Computed values

r2SCAN gives Pd3Te2 (palladium telluride) (Cmcm) a formation energy from the elements of -0.34 eV atom⁻¹. PBEsol predicts that MgHg4STe2Se2 (Pm) has a formation energy from the elements of -0.32 eV atom⁻¹. HSE06 predicts that Ti substituting for Hf (next to 10 Hf and 2 In) in Hf5In (P-62m) (1 in 30) has a ΔE_sub of 0.14 eV. r2SCAN predicts that Rb2NiS2 (rubidium nickel sulfide) (Immm) has an atomic volume of 24.9 Å³/atom. LDA predicts that the Cd4HgSeTe4 (010) surface (Cm) (film 6.8 angstroms in thickness) has a surface energy of 0.35 J m-2. HSE06 gives K5RbAu2Br4 (potassium rubidium gold bromide) (C2) an atomic volume of 39.0 Å³/atom. HSE06 gives arsenic-site sulfur (S_As) (site 2 of 2) in In8N3As5 (I-4m2) (1-in-10 replacement) a DOS near EF (about ±0.4 eV) of 0.075 states/eV per atom. r2SCAN+SOC gives the (0001) facet of Zr-Ti-Ni compound ZrTi2Ni9 (R-3m) (film 12.5 angstroms in thickness) a DOS near EF (about ±0.2 eV) of 0.612 states/eV per atom.